r2SCAN run on H interstitial near the o-HfO₂(100)/a-SiO₂ interface, 6.4 Å into the amorphous SiO2 from interface 1, bonded to 1 O at charge +1, bonded to 1 Si at charge -1, Fermi level at the VBM of orthorhombic HfO2, against H2 molecules (remark: one site in one model; the H stays a proton, with its electrons on the stack's own atoms; not checked against measurements) finished: formation energy (q = 0) = 2.20 eV